Simulation summary

When a two-dimensional (2D) nanosheet of Nb2S2TeSe is calculated with GGA-PBEsol, the workfunction is 5.55 eV.
When a (11-20) film of PtCu (about 10 Å thick ({110} on the underlying cubic axes)) is calculated with RPBE, the workfunction is 4.68 eV.
When a (110)-oriented slab of ZrSi2 (ca. 7 Å thick) is calculated with r²SCAN, the workfunction is 3.08 eV.
We ran GGA-PBEsol on TiSi(010) in Cmmm (16.4 Å thick) and found that its workfunction is 3.65 eV.
We ran GGA-PBEsol on a (110)-oriented slab of PdAsSe (thickness ~9 Å, Te replacing the outermost Se atoms) and found that its workfunction is 4.79 eV.
When CrSi2-type TaGe2(0001) (6.7 Å thick) is calculated with GGA-PBE, the workfunction is 4.51 eV.
When GaAlAsSb(11-20) in R3m (6.2 Å thick) is calculated with DFT-LDA, the workfunction is 5.14 eV.
We ran DFT-LDA on a two-dimensional (2D) nanosheet of FeIBr (remark: doubtful) and found that its workfunction is 5.08 eV.